First-principles data

Q: What does r2SCAN+rVV10 + transition-state theory with a kT/h prefactor give for near-interface V_O for SiO₂ on the polar c-plane faces of 4H-SiC (0.4 Å into the amorphous SiO2 from interface 2, the C face, (000-1), of 4H-SiC against SiO2, total charge 0, reaction: Si-C + H2 → Si-H + H-C) (remark: one path at one site in one model; not checked against measurements)?
A: The log10 of the zero-point-corrected forward rate per second (at 125 °C) is 3.0, the log10 of the zero-point-corrected forward rate per second (at 400 °C) is 7.3, the log10 of the zero-point-corrected reverse rate per second (at 125 °C) is -19.4 and the log10 of the zero-point-corrected reverse rate per second (at 400 °C) is -6.0.

Q: What does HISS + transition-state theory with a kT/h prefactor give for a dangling bond on a Si atom with two Si-Ge bonds and one Si-O bond near the interface of a HfO₂/SiO₂ gate stack on Si₀.₇₅Ge₀.₂₅(001) pseudomorphically strained to Si (0.4 Å into the Si0.75Ge0.25 from interface 4, the lower (001) face of Si0.75Ge0.25 against SiO2, total charge 0, reaction: Si• + HCl → Si-Cl + H) (remark: one path at one site in one model; the released atom ends up bonded, not free; not checked against measurements)?
A: The log10 of the zero-point-corrected forward rate per second (at 125 °C) is 1.4 and the log10 of the zero-point-corrected forward rate per second (at 400 °C) is 6.3.

Task: estimate the LC-ωPBE + transition-state theory with a kT/h prefactor result for an N dangling bond (backed by three Ga) near the interface of SiO2 on GaN(1-100) (0.7 Å into the GaN from interface 2, total charge 0, reaction: N• + H2 → N-H + H) (remark: one path at one site in one model; not checked against measurements).
Answer: log10 of the zero-point-corrected forward rate per second (at 125 °C) 9.4, log10 of the zero-point-corrected forward rate per second (at 400 °C) 11.1, log10 of the zero-point-corrected reverse rate per second (at 125 °C) 3.0 and log10 of the zero-point-corrected reverse rate per second (at 400 °C) 7.3

Task: estimate the LC-ωPBE + transition-state theory with a kT/h prefactor result for a dangling bond on an N atom bonded to two Si, near the Si₃N₄–Si(001) interface (0.1 Å into the Si from interface 2, total charge 0, reaction: N• + H2 → N-H + H) (remark: one path at one site in one model; the released atom ends up bonded, not free; not checked against measurements).
Answer: log10 of the zero-point-corrected forward rate per second (at 125 °C) 10.2 and log10 of the zero-point-corrected forward rate per second (at 400 °C) 11.5